Simulation summary

Formula & Case & Method & Remark & Activation barrier relative to the adsorbed reactants [eV] & E(TS) − E(separated reactants) [eV] & E$_{a}$,rev [eV] & Overall reaction barrier, taken as the greatest climb from any state to one after it [eV] \\
\hline
amorphous SiO2 with 4.1 F per nm² & etch step (*O)2SiF2 + CHF3(g) → (*O)SiF3 + *OCHF2 (CHF3 breaking the Si-O back bond; once the site has reacted with 1 HF), at the Si that starts bonded to F at 1.56, F at 1.57, O at 1.60 and O at 1.60 Å, whose 1.60 Å bond breaks, 1.45 nm² cell & HSE06-D3(BJ)//r²SCAN+rVV10 & r2SCAN+rVV10 missed its lab check on barriers; one patch of a glass that a learned potential made; one site of one small amorphous model; the surface is metastable, as it has a lower form & 2.76 & 2.48 & 2.75 & 2.76 \\